Calculated properties

We ran r2SCAN ΔSCF on an O atom (of a hydroxyl; neighbours Ga at 1.99 Å (which has 5 O), Ga at 2.01 Å (6 O), In at 2.31 Å (6 O); H at 1.022 Å; 1.02 Å from the defect) at interstitial H (charge +1; as a hydroxyl; nearest metals Ga at 2.4 Å, Ga at 2.4 Å, Ga at 2.4 Å, In at 2.8 Å and In at 2.9 Å) in amorphous oxide of In and Ga in the atomic ratio 2:1 (remark: a learned potential made the glass; without the cell's charged background, about 0.2 eV higher per unit of positive charge) and found that its oxygen 1s core-level binding energy minus its mean value in the film without defects is 1.32 eV. We ran harmonic transition-state theory on optB88-vdW//rev-vdW-DF2 on the reaction CH2CH* + O* → C2H2* + OH* on the Rh(100) surface (remark: the same calculation in rev-vdW-DF2 missed its lab check on barriers; a lower path, on which other bonds change too, may exist) and found that its log10 of the forward rate constant in s⁻¹ at 200 °C, per site at unit coverages is 0.9, its log10 of the forward rate constant in s⁻¹ at 300 °C, per site at unit coverages is 3.0, its log10 of the forward rate constant in s⁻¹ at 400 °C, per site at unit coverages is 4.5 and its log10 k_b (s⁻¹ per site, unit coverages) at 300 °C is -2.2. When Ga_Si near the SiO2/Al0.25Ga0.75N heterointerface on the polar faces (amorphous SiO2 on Al0.25Ga0.75N(0001) (metal polarity), interface 1, 6.0 Å into the SiO2, O coordination 4) is calculated with HISS (remark: one site in one model; involves a charge at which the stack's own anions bond to each other; the same calculation in HSE06 missed its lab check), the +1/0 CTL relative to the Al0.25Ga0.75N VBM is 0.72 eV. When a C atom (in C3H7O; bonded to H, O and 2 C) of reacted iPrOH (split into C3H7O (on Zn) and H (on O)) on hydroxylated wurtzite ZnO(0001), with 5.6 bridging OH per nm² (coverage 0.92 per nm²) is calculated with PBEsol ΔSCF on r2SCAN+rVV10 geometries (remark: the slab has an unscreened polarization field; the slab's own field lowers the top's lines by roughly 0.2 eV against the substrate's; other products may be lower), the C 1s core ionization energy (relative to the vacuum level of the surface with no adsorbate, calibrated using one experimental peak) is 289.63 eV. When NO on bare θ-TaN(0001) with an Ta outermost layer (adsorbed without dissociation, 1.12/nm²) is calculated with RPBE (remark: the surface is metastable, as it has a lower form; at best metastable, as a reacted form is lower in r2SCAN+rVV10), the shortest adsorbate–surface N–Ta distance is 2.00 Å. When the gas-phase protolysis NbCp(CO)4 + HCOOH → Nb(HCOO)(CO)4 + CpH is calculated with r2SCAN-D4//ωB97X-D3(BJ) (remark: the same calculation in ωB97M-V missed its lab check on activation energies), the activation enthalpy ΔH‡ at 298 K for the singlet pathway from isolated reactants is 119.7 kJ/mol. We ran HSE06 on r2SCAN geometries on an O atom (bonded to 1 Ga and 2 Zn; 3.01 Å from the defect) at an O vacancy holding one H (charge -1; as H on metal; the missing O was bonded to 1 In and 2 Ga; nearest metals In at 1.7 Å, Ga at 1.9 Å, Ga at 1.9 Å, Ga at 3.2 Å and Ga at 3.6 Å) in amorphous In-Ga-Zn-O (In:Ga:Zn = 1:4:1) (remark: such values missed their lab check; a learned potential made the glass; metals trap two of the electrons, and in HSE06 such forms are almost never as stable as charge +1) and found that its C_Q(¹⁷O) is 5.53 MHz. We ran PBEsol ΔSCF on r2SCAN+rVV10 geometries on an O atom (bonded to C, and to 2 Cu of the surface; one of 2 alike) of intact adsorbed Mo(CO)6 on bare Cu(100) surface (coverage 0.99 × 10¹⁴ cm⁻²) (remark: its lab check passed, but had no case like this; at best metastable, as a reacted form is lower) and found that its O 1s core-level binding energy relative to E_F (calibrated against one experimental peak) is 531.44 eV. We ran DD-PBE0 on HSE06 geometries on nitrogen incorporated on the oxygen sublattice adjacent to zirconium incorporated on the silicon sublattice (N_O–Zr_Si) in α-quartz SiO2 (charge +2, spin 1/2, about C1 symmetry, nucleus: Zr with 6 O at 1.87 to 2.89 Å and 1 N at 2.17 Å, part of the defect, 2.17 Å from the atom with the most spin) (remark: the isotropic part is numerically unsure by about 3 MHz; the isotropic part lacks core polarization) and found that its ⁹¹Zr isotropic hyperfine coupling constant is 18.8 MHz. We ran r2SCAN on r2SCAN+rVV10 geometries on an F atom (bonded to 2 Hf of the surface) of reacted HF (split into F (on Hf) and H (on Cl)) on chlorinated monoclinic HfO2(-111) bearing Cl at 2.3 terminal and 6.9 bridging sites per nm² (coverage 0.76 × 10¹⁴ cm⁻²) (remark: other products may be lower) and found that its atoms-in-molecules (AIM) charge on F in the ground state is -0.76 e, its Bader charge on F in the core-hole state, including the charge of the hole is -0.03 e and its extra electrons in the adsorbate's Bader volumes with the core hole relative to the ground state (overestimate of charge transfer) is 0.28. When a Si dangling bond (backed by three O) with added OH (charge 0; 4.5 Å into the amorphous SiO2 from the interface; nearest its centre are O at 0.5 Å, H at 1.0 Å and Si at 1.3 Å) in a stack of SiO2/Si0.75Ge0.25(110) stack with the Si0.75Ge0.25 coherently strained to silicon is calculated with PBEsol on HSE06 geometries (remark: atoms' shifts narrowly missed their lab check; one small model of the interface), the initial-state ΔBE(Si 2p) due to the defect (single atom, lower ΔBE of 2 site types 3.4 Å from defect center) is -0.11 eV, the defect-induced chemical shift of the silicon 2p binding energy (initial state, one atom, higher-valued of 2 environments at 3.4 Å from the defect centre) is -0.01 eV, the initial-state shift in the 1s binding energy of one oxygen atom caused by the defect centered 3.4 Å away is 0.10 eV, the initial-state shift in the 1s binding energy of one oxygen atom caused by the defect centered 3.5 Å away is 0.03 eV, the initial-state shift in the 1s binding energy of one oxygen atom caused by the defect centered 3.6 Å away is -0.09 eV and the initial-state shift in the 2p binding energy of one silicon atom caused by the defect centered 3.7 Å away is 0.17 eV. We ran LAK on r2SCAN geometries on an In atom (bonded to 5 O at 2.08 to 2.25 Å) in amorphous oxide of In and Zn in the atomic ratio 2:1 (melt-quench model no. 6, without defects) (remark: such values missed their lab check, which had only other elements; a learned potential made the glass; the sign means little, as η is near 1) and found that its ¹¹⁵In quadrupolar coupling constant C_Q is 218 MHz. When the reaction Hf-O + H2S → Hf-SH + H-O of one molecule with one Hf-O bond in amorphous HfSiO4 (at one 2 Å bond picked for a low transition state, with the attacked Hf bonded to 6 O, and the leaving O to 1 Si and 1 Hf at an angle of 164° to the bond) is calculated with transition-state theory on r2SCAN+rVV10 (remark: not checked against measurements; a learned potential made the glass; other bonds change too; the attacked bond doesn't fully break; a higher saddle may lie on the way; no tunnelling or back reaction), the log10 prefactor (s⁻¹, incl. ZPE term, 25 °C) is 14.1, the log10 prefactor (s⁻¹, incl. ZPE term, 400 °C) is 13.5 and the log10 prefactor (s⁻¹, incl. ZPE term, 900 °C) is 13.4. We ran r2SCAN-D4//ωB97X-D3(BJ) on the reactant complex of the gas-phase ligand exchange Cu(acac)2 + SiCl4 → Cu(acac)Cl + SiCl3OC(CH3)(CHC(CH3)(O)) (doublet; acac: acetylacetonate) (remark: not checked against measurements) and found that its H(298 K) − ΣH(free reactants, 298 K) is -22.4 kJ/mol. We ran HSE06 on r2SCAN geometries on an O atom (bonded to 1 Ga and 2 Zn; 3.97 Å from the defect) at interstitial H (charge +1; as a hydroxyl; nearest metals Zn at 2.4 Å, Zn at 2.5 Å, Zn at 2.6 Å, Zn at 3.2 Å and Zn at 3.2 Å) in amorphous Ga-Zn oxide (Ga:Zn = 1:2) (remark: such values missed their lab check; a learned potential made the glass) and found that its C_Q(¹⁷O) is 4.90 MHz. We ran rev-vdW-DF2 on the reaction Al(CH3)3* + WBr5* → Al(CH3)3Br* + WBr4* on W(110) (remark: this method missed its lab check; only an estimate, as no saddle converged; the top lies below the separated reactants or products) and found that its transition-state energy relative to the separately adsorbed reactants is -0.39 eV. We ran DFT-HSE06 on an adatom of Pd on free-standing monolayer 1T-ZrSe2 (remark: a hybrid suits the metal reservoir poorly; not checked against measurements) and found that its formation energy for charge state q = 0, with μ_Pd from face-centered cubic Pd is 0.00 eV. When carbon incorporated on the oxygen sublattice (C_O) in argutite (GeO2) (charge state -1, 1 unpaired electron, free-carrier scattering neglected, defect concentration 1 × 10²⁰ cm⁻³) is calculated with PBEsol (partly with r2SCAN force constants) + T-matrix and Boltzmann transport (remark: the same calculation in r2SCAN missed its lab check on dopants that give free carriers; the defect's scattering is probably a little low; leaves out scattering by the defect's spin or reorientation), the average defect scattering rate of 1.5 THz phonons from the force-constant difference alone is 0.13 ns⁻¹, the average defect scattering rate of 2 THz phonons from the force-constant difference alone is 0.37 ns⁻¹, the average defect scattering rate of 3 THz phonons from the force-constant difference alone is 2.2 ns⁻¹, the average defect scattering rate of 4 THz phonons from the force-constant difference alone is 17 ns⁻¹, the average defect scattering rate of 6 THz phonons from the force-constant difference alone is 44 ns⁻¹ and the average defect scattering rate of 8 THz phonons from the force-constant difference alone is 39 ns⁻¹. We ran harmonic transition-state theory on RPBE//rev-vdW-DF2 on the loss of one H atom from adsorbed H2O2 to the Ir(111) surface, leaving OOH* and H*, at a PF3 precoverage of 2.9 per nm² (supercell area of 1.03 nm²) (remark: any barrier to entering the layer is left out; may be too fast, as any rise to the separated fragments isn't counted; a reactant or product has no intact minimum; further bonds break past the saddle) and found that its log₁₀ of the reaction probability per gas-surface collision at 300 °C, without blocking by the layer is -8.5. We ran RPBE on rescaled r2SCAN geometries on a freestanding nanowire (growth direction [10-10], diameter 0.75 nm) of Al3 Pt2 in #164 (wire stoichiometry Al12Pt8, 20 atoms in the 1D unit cell, temperature 300 K, axial current flow) (remark: not checked against measurements; partly reconstructed from the ideal cut; a lower structure may have been missed) and found that its ballistic conductance at E − E_F = -0.2 eV is 1.83 G₀, its ballistic conductance at E − E_F = -0.1 eV is 1.84 G₀, its ballistic conductance at E − E_F = +0.1 eV is 1.79 G₀ and its ballistic conductance at E − E_F = +0.2 eV is 1.49 G₀. When the gas-phase reaction SiHCl2N(CH3)2 + HCl → SiCl3N(CH3)2 + H2 is calculated with transition-state theory with Eckart tunneling on PBE0-D3(BJ)//ωB97X-D3(BJ) (remark: the same calculation in ωB97M-V missed its lab check on rates), the log₁₀ of the second-order rate constant (cm³ molecule⁻¹ s⁻¹) in the infinite-pressure limit at 100 °C is -33.0, the log₁₀ of the second-order rate constant (cm³ molecule⁻¹ s⁻¹) in the infinite-pressure limit at 200 °C is -28.9, the log₁₀ of the second-order rate constant (cm³ molecule⁻¹ s⁻¹) in the infinite-pressure limit at 300 °C is -26.2 and the log₁₀ of the second-order rate constant (cm³ molecule⁻¹ s⁻¹) in the infinite-pressure limit at 400 °C is -24.3. We ran HISS on zinc incorporated on the aluminum sublattice adjacent to the hydrogen interstitial (Zn_Al–H_i) in corundum (Al2O3) (spin-polarized, total moment 1 μB at charge state +1 and 0 μB at charge state 0) (remark: the carrier changes its orbital on the way; from an extrapolated curve; such barriers missed their lab check, and real ones can be far lower) and found that its classical hole-capture energy barrier from the crossing of the configuration-coordinate curves, initial charge 0 is 0.03 eV. We ran ωB97X-D3(BJ) on the gas-phase protolysis VCl4 + (CH3)3CNH2 → V((CH3)3CNH)Cl3 + HCl and found that its length of the reacting V–Cl bond in the first reactant is 2.12 Å, its Mayer bond order (MBO) of the reactive V–Cl bond in the first reactant is 1.20, its net charge on the V atom in reactant 1 by Hirshfeld partitioning is 0.34 e, its r(H-N) for the reacting bond of reactant 2 is 1.02 Å and its H-N Mayer BO (reacting bond, reactant 2) is 0.99. We ran rev-vdW-DF2 on the reaction CH2C(CH2)N* → CH2C(CH)N* + H* on Ni/Si-terminated NiSi(010) (axes b < a < c) (remark: not checked against measurements) and found that its reaction energy E_rxn, non-interacting separate adsorbates is 0.55 eV.